CH3CH2OH(ad) → CH2CH2OH(ad) + H(ad) on EtCp/Rh(111) (EtCp precoverage 1.9 × 10¹⁴ cm⁻²), slab area 1.57 × 10⁻¹⁴ cm² per cell by optB88-vdW//rev-vdW-DF2 (remark: the same calculation in rev-vdW-DF2 missed its lab check on clean surfaces' barriers; any barrier to entering the layer is left out) => saddle-point energy with respect to the gaseous reactant 0.18 eV
the reaction NH3* → NH2* + H* on Ru(10-15) precovered with 1.8 (EtCp) per nm², 1.69 nm² cell by rev-vdW-DF2 (remark: this method missed its lab check on clean surfaces' barriers; any barrier to entering the layer is left out) => saddle-point energy with respect to the gaseous reactant -0.14 eV
CoH(PF3)4* ⟶ CoH(PF3)3* + PF3* on Co/Si-terminated CoSi(100) with a prior PF3 areal density of 2.6 per nm², slab area 1.56 × 10⁻¹⁴ cm² per cell by rev-vdW-DF2 (remark: this method missed its lab check on clean surfaces' barriers; any barrier to entering the layer is left out; an earlier saddle may be higher) => saddle-point energy with respect to the gaseous reactant -0.68 eV
HCHO(ads) → CH2(ads) + O(ads) on MeCp-covered Ir(111) (1.9 MeCp/nm²), slab area 1.61 × 10⁻¹⁴ cm² per cell by r²SCAN+rVV10//rev-vdW-DF2 (remark: the same calculation in rev-vdW-DF2 missed its lab check on clean surfaces' barriers; any barrier to entering the layer is left out) => saddle-point energy with respect to the gaseous reactant -0.20 eV
elementary step (CH3)2NNH2* → N(CH3)2* + NH2* over Mo(110) in the presence of 10.7 preadsorbed CO species per nm², slab area 1.12 × 10⁻¹⁴ cm² per cell by optB88-vdW//rev-vdW-DF2 (remark: the same calculation in rev-vdW-DF2 missed its lab check on clean surfaces' barriers; any barrier to entering the layer is left out) => saddle-point energy with respect to the gaseous reactant -0.02 eV
Si2H6* → 2 SiH3* step on TiSi2(111) (C54 phase, Si-terminated) at a precoverage of 10.3 CH3 per nm², slab area 1.36 × 10⁻¹⁴ cm² per cell by RPBE//rev-vdW-DF2 (remark: the layer has a lower arrangement that the search missed; the barrier may be too high, as the path starts above the reactants' lowest state; the surface itself rearranges; the program warned about an electronic state; counts from the reactant's rearranged layer; the top may be too high, as its layer is in a higher form than the reactant's; may include a further rebuilding of the surface; the barrier may be too low, as DFT didn't follow the whole path) => saddle-point energy with respect to the gaseous reactant 3.63 eV
the reaction Ni(Me-amd)2* → Ni(CH3NC(CH3)NCH2)(Me-amd)* + H* on Ni/Si-terminated NiSi(111) precovered with 3.9 I per nm², 1.54 nm² cell, Me-amd: N,N'-dimethylacetamidinate by optB88-vdW//rev-vdW-DF2 (remark: the same calculation in rev-vdW-DF2 missed its lab check on clean surfaces' barriers; the barrier may be far too high, as the path may not begin at the reactant's lowest pose; the layer rearranges into a higher form than its reference, and a lower one may exist) => saddle-point energy with respect to the gaseous reactant -2.39 eV, transition-state energy relative to that on the clean surface, both referenced to the gas phase 1.15 eV
the reaction Al(C2H5)2(EtCp)* → Al(C2H5)(EtCp)* + C2H5* on Al-terminated NiAl(100) by optB88-vdW//rev-vdW-DF2 (remark: the same calculation in rev-vdW-DF2 missed its lab check) => saddle-point energy with respect to the gaseous reactant -2.45 eV
reaction Al(N(CH3)2)3* → Al(N(CH3)2)2* + N(CH3)2* on Al-terminated RuAl(100) precovered with 2.5 (Cp) per nm², slab area 1.61 × 10⁻¹⁴ cm² per cell by r²SCAN+rVV10//rev-vdW-DF2 (remark: the same calculation in rev-vdW-DF2 missed its lab check on clean surfaces' barriers; any barrier to entering the layer is left out) => saddle-point energy with respect to the gaseous reactant 0.01 eV
step Cu(acac)2* → Cu(CH3C(O)CHC(CH2)O)(acac)* + H* on an Al-terminated θ-CuAl2(001) slab carrying 2.7 preadsorbed CH3CH(CH2)CH3 per nm², 1.83 nm² cell, acac: acetylacetonate by r²SCAN+rVV10//rev-vdW-DF2 (remark: the same calculation in rev-vdW-DF2 missed its lab check on clean surfaces' barriers; the surface itself rearranges; the layer rearranges into a higher form than its reference, and a lower one may exist; the search may have missed a lower arrangement of the layer) => saddle-point energy with respect to the gaseous reactant -3.72 eV
the reaction Rh(CH2CHCH2)(CO)2* → Rh(CH2CCH2)(CO)2* + H* on Si-terminated MnP-type RhSi(011) (axes b < a < c) precovered with 7.6 I per nm², 1.58 nm² cell by r²SCAN+rVV10//rev-vdW-DF2 (remark: the same calculation in rev-vdW-DF2 missed its lab check on clean surfaces' barriers) => saddle-point energy with respect to the gaseous reactant 2.46 eV
dissociation of adsorbed SiH2I2 into SiH2I* and I* on Si-terminated CoSi2(111) bearing 3.4 acetylacetonate per nm², 1.49 nm² cell, acac: acetylacetonate by RPBE//rev-vdW-DF2 (remark: the layer has a lower arrangement that the search missed; the surface itself rearranges; counts from the reactant's rearranged layer; the top may be too high, as its layer is in a higher form than the reactant's; the barrier may be too low, as DFT didn't follow the whole path; a lower path may have been missed) => saddle-point energy with respect to the gaseous reactant 2.86 eV
the reaction H2* → 2 H* on Si-terminated tetragonal MoSi2(112) precovered with 8.1 Cl per nm², 1.24 nm² cell by rev-vdW-DF2 (remark: this method missed its lab check on clean surfaces' barriers; the layer has a lower arrangement that the search missed; the surface itself rearranges; counts from the reactant's rearranged layer; may include a further rebuilding of the surface; DFT didn't follow the whole path) => saddle-point energy with respect to the gaseous reactant 0.79 eV
reaction Ni(CH2CHCH2)2* → Ni(CH2CHCH2)* + CH2CHCH2* on Ni-terminated δ-Ni2Si(100) (axes b < a < c) precovered with 2.9 N(CH3)2 per nm², slab area 1.05 × 10⁻¹⁴ cm² per cell by RPBE//rev-vdW-DF2 (remark: the layer rearranges into a higher form than its reference, and a lower one may exist; DFT didn't follow the whole path) => saddle-point energy with respect to the gaseous reactant 1.07 eV